Computed values

SrPdGeN (P4/nmm); DFT (r2SCAN); root mean square electron velocity on the Fermi surface 0.58 ×10⁶ m/s; electron–phonon coupling-weighted log-average phonon energy ħω_log 21 meV; ħω̄_2 27 meV; Eliashberg function moment 2∫ω α²F(ω) dω 270 meV²; phonon energy ħω where cumulative λ(ω) reaches λ/2 22 meV; phonon cutoff energy 98 meV
L12 ZrRh3; DFT (r2SCAN); root mean square electron velocity on the Fermi surface 0.51 ×10⁶ m/s; electron–phonon coupling-weighted log-average phonon energy ħω_log 19 meV; ħω̄_2 20 meV; Eliashberg function moment 2∫ω α²F(ω) dω 160 meV²; phonon energy ħω where cumulative λ(ω) reaches λ/2 19 meV; phonon cutoff energy 29 meV
Pr3NiGa10 (Pmmm); DFT (r2SCAN); root mean square electron velocity on the Fermi surface 0.64 ×10⁶ m/s; electron–phonon coupling-weighted log-average phonon energy ħω_log 11 meV; ħω̄_2 14 meV; Eliashberg function moment 2∫ω α²F(ω) dω 74 meV²; phonon energy ħω where cumulative λ(ω) reaches λ/2 10 meV; phonon cutoff energy 33 meV
Zr6C5O (C2/m); DFT (r2SCAN); root mean square electron velocity on the Fermi surface 0.74 ×10⁶ m/s; electron–phonon coupling-weighted log-average phonon energy ħω_log 40 meV; ħω̄_2 50 meV; Eliashberg function moment 2∫ω α²F(ω) dω 910 meV²; phonon energy ħω where cumulative λ(ω) reaches λ/2 44 meV; phonon cutoff energy 81 meV
LaPtGe2 (Cmcm); PBEsol with spin–orbit coupling; root mean square electron velocity on the Fermi surface 0.59 ×10⁶ m/s; electron–phonon coupling-weighted log-average phonon energy ħω_log 10 meV; ħω̄_2 13 meV; Eliashberg function moment 2∫ω α²F(ω) dω 87 meV²; phonon energy ħω where cumulative λ(ω) reaches λ/2 9.4 meV; phonon cutoff energy 30 meV
cubic Laves phase HoAl2; DFT (r2SCAN); root mean square electron velocity on the Fermi surface 0.41 ×10⁶ m/s; electron–phonon coupling-weighted log-average phonon energy ħω_log 19 meV; ħω̄_2 24 meV; Eliashberg function moment 2∫ω α²F(ω) dω 250 meV²; phonon energy ħω where cumulative λ(ω) reaches λ/2 22 meV; phonon cutoff energy 50 meV
Y3NiAl3Ge2 (P-62m); DFT (r2SCAN); root mean square electron velocity on the Fermi surface 0.42 ×10⁶ m/s; electron–phonon coupling-weighted log-average phonon energy ħω_log 20 meV; ħω̄_2 23 meV; Eliashberg function moment 2∫ω α²F(ω) dω 220 meV²; phonon energy ħω where cumulative λ(ω) reaches λ/2 20 meV; phonon cutoff energy 42 meV
Mo3NiB3 (Cmcm); DFT (r2SCAN); root mean square electron velocity on the Fermi surface 0.41 ×10⁶ m/s; electron–phonon coupling-weighted log-average phonon energy ħω_log 32 meV; ħω̄_2 41 meV; Eliashberg function moment 2∫ω α²F(ω) dω 580 meV²; phonon energy ħω where cumulative λ(ω) reaches λ/2 27 meV; phonon cutoff energy 84 meV